{"compound": "SrGaAlSe₄", "space_group": "P4/nbm, no. 125", "system": "neutral V_Sr defect, Sr-rich growth conditions", "method": "r2SCAN+rVV10", "defect formation enthalpy ΔH_f [eV]": 7.67}
{"compound": "MgAg₂In", "space_group": "Fm3̄m, no. 225", "system": "neutral V_In defect, In-rich growth conditions", "method": "r2SCAN", "remark": "ends as Ag on In's site beside a vacancy of Ag", "defect formation enthalpy ΔH_f [eV]": 0.30}
{"compound": "ZnIn₂SnAs₄", "space_group": "I4̄2m, no. 121", "system": "neutral V_In defect, In-rich growth conditions", "method": "r2SCAN+rVV10", "remark": "ends as As on In's site beside a vacancy of As", "defect formation enthalpy ΔH_f [eV]": 2.74}
{"compound": "Ca3Ga4O9", "space_group": "Cmm2", "system": "neutral O vacancy, site 4d at 0.1 0 0.34, O-rich", "method": "r2SCAN", "defect formation enthalpy ΔH_f [eV]": 4.10}
{"compound": "alpha-Ti₃AlC₂", "system": "neutral V_Al defect, Al-rich growth conditions", "method": "r2SCAN", "defect formation enthalpy ΔH_f [eV]": 2.89}
{"compound": "ordered Cd₀.₅Zn₀.₅Se", "space_group": "I4̄2d, no. 122", "system": "neutral V_Se defect, Se-rich growth conditions", "method": "r2SCAN+rVV10", "defect formation enthalpy ΔH_f [eV]": 3.18}
{"compound": "trirutile Ta₂VO₆", "system": "neutral Vac_V defect, V-rich growth conditions", "method": "r2SCAN+U", "defect formation enthalpy ΔH_f [eV]": 2.36}
{"compound": "La2ZrS5", "space_group": "Pnma", "system": "neutral S vacancy, site 8d at 0.08 0.53 0.67, S-rich", "method": "r2SCAN", "defect formation enthalpy ΔH_f [eV]": 3.40}
{"compound": "Ag₇TaS₆", "space_group": "Pc, no. 7", "system": "neutral V_Ag defect, under Ag-rich growth conditions, 2a site at x = 0.44, y = 0.14, z = 0.94", "method": "r2SCAN", "defect formation enthalpy ΔH_f [eV]": 0.68}
{"compound": "Ca3Al2N4", "space_group": "C2/c", "system": "neutral Al vacancy, Al-rich", "method": "r2SCAN", "defect formation enthalpy ΔH_f [eV]": 7.25}
{"compound": "SbO(AsO₄)", "space_group": "P2₁2₁2₁, no. 19", "system": "neutral V_O defect, under O-rich growth conditions, 4a site at x = 0.18, y = 0.61, z = 0.25", "method": "r2SCAN", "defect formation enthalpy ΔH_f [eV]": 2.59}
{"compound": "BeSiAsP", "space_group": "Cc", "system": "neutral P vacancy, P-rich", "method": "r2SCAN", "defect formation enthalpy ΔH_f [eV]": 3.71}
{"compound": "Sc₃ZnN", "space_group": "Pm3̄m, no. 221", "system": "neutral V_Sc defect, Sc-rich growth conditions", "method": "r2SCAN", "defect formation enthalpy ΔH_f [eV]": 2.88}
{"compound": "SrV₂O₆", "space_group": "Pnma, no. 62", "system": "neutral Vac_Sr defect, Sr-rich growth conditions", "method": "r2SCAN", "defect formation enthalpy ΔH_f [eV]": 10.74}
{"compound": "Ba5Sn3", "space_group": "I4/mcm", "system": "neutral Ba vacancy, site 4c at 0 0 0, Ba-rich", "method": "r2SCAN", "defect formation enthalpy ΔH_f [eV]": 1.73}
{"compound": "Ba₂AgZn₄Ga₃", "space_group": "P4̄m2, no. 115", "system": "neutral V_Ga defect, 2g position, fractional coordinates 0, 0.5, 0.63, Ga-rich chemical potential", "method": "r2SCAN", "defect formation enthalpy ΔH_f [eV]": 1.29}
{"compound": "Ba₂CaSnSe₄", "space_group": "P2/m, no. 10", "system": "neutral V_Sn defect, Sn-rich growth conditions", "method": "r2SCAN+rVV10", "defect formation enthalpy ΔH_f [eV]": 2.27}
{"compound": "double perovskite Ba₂ScTaO₆", "system": "neutral V_Sc defect, Sc-rich growth conditions", "method": "r2SCAN", "defect formation enthalpy ΔH_f [eV]": 13.71}
{"compound": "CdSiAsP", "space_group": "I2₁2₁2₁, no. 24", "system": "neutral V_Cd defect, Cd-rich growth conditions", "method": "r2SCAN", "defect formation enthalpy ΔH_f [eV]": 2.75}
{"compound": "Mg5TeSe4", "space_group": "I-4m2", "system": "neutral Mg vacancy, site 4e at 0 0 0.19, Mg-rich", "method": "r2SCAN+rVV10", "defect formation enthalpy ΔH_f [eV]": 4.39}
{"compound": "BaFe₂As₂", "space_group": "I4/mmm, no. 139", "system": "neutral V_Ba defect, Ba-rich growth conditions", "method": "r2SCAN", "defect formation enthalpy ΔH_f [eV]": 3.28}
{"compound": "Cd₂ZnSe₂S", "space_group": "Cmc2₁, no. 36", "system": "neutral V_Se defect, Se-rich growth conditions", "method": "r2SCAN+rVV10", "defect formation enthalpy ΔH_f [eV]": 2.91}
{"compound": "epsilon-InSe", "system": "neutral V_Se defect, 2g position, fractional coordinates 0, 0, 0.34, Se-rich chemical potential", "method": "r2SCAN+rVV10", "defect formation enthalpy ΔH_f [eV]": 2.64}
{"compound": "Lu3Al5O12", "space_group": "Ia-3d", "system": "neutral Lu vacancy, Lu-rich", "method": "r2SCAN", "defect formation enthalpy ΔH_f [eV]": 14.85}
{"compound": "PbNb3S6", "space_group": "P63/mcm", "system": "neutral Pb vacancy, Pb-rich", "method": "r2SCAN", "defect formation enthalpy ΔH_f [eV]": 1.44}
{"compound": "Sr₂Fe₃O₃Se₂", "space_group": "Pbam, no. 55", "system": "neutral V_Fe defect, under Fe-rich growth conditions, 2a site at x = 0, y = 0, z = 0", "method": "r2SCAN", "defect formation enthalpy ΔH_f [eV]": -0.01}
{"compound": "Sr₆Ni₅O₁₅", "space_group": "R32, no. 155", "system": "neutral V_Sr defect, 9e site (0.66, 0, 0.5), under Sr-rich conditions", "method": "r2SCAN+U", "defect formation enthalpy ΔH_f [eV]": 7.17}
{"compound": "Ba₃SnP₃", "space_group": "P2₁/c, no. 14", "system": "neutral V_P defect, 4e site (0.34, 0.03, 0.08), under P-rich conditions", "method": "r2SCAN+rVV10", "defect formation enthalpy ΔH_f [eV]": 2.01}
{"compound": "Ba₅ScTi₄O₁₅", "space_group": "Cm, no. 8", "system": "neutral V_O defect, under O-rich growth conditions, 2a site at x = 0.5, y = 0, z = 0.98", "method": "r2SCAN", "defect formation enthalpy ΔH_f [eV]": -0.39}
{"compound": "ordered HgSn₀.₅Si₀.₅As₂", "space_group": "I4̄, no. 82", "system": "neutral V_Sn defect, Sn-rich growth conditions", "method": "r2SCAN+rVV10", "defect formation enthalpy ΔH_f [eV]": 3.07}
{"compound": "ZrTe", "space_group": "P6̄m2, no. 187", "system": "neutral V_Te defect, Te-rich growth conditions", "method": "r2SCAN", "defect formation enthalpy ΔH_f [eV]": 4.46}
{"compound": "TaGe₂", "space_group": "P6₂22, no. 180", "system": "neutral V_Ge defect, Ge-rich growth conditions", "method": "r2SCAN", "defect formation enthalpy ΔH_f [eV]": 0.86}